Calculated properties

Al2(CN2)3 (space group R-3c), electrons | r2SCAN+SOC | Seebeck coefficient at 900 K (doping 1e+18 per cm³) -650 μV/K | Seebeck coefficient at 900 K (doping 1e+19 per cm³) -453 μV/K | Seebeck coefficient at 900 K (doping 1e+20 per cm³) -261 μV/K | Seebeck coefficient at 900 K (doping 1e+21 per cm³) -110 μV/K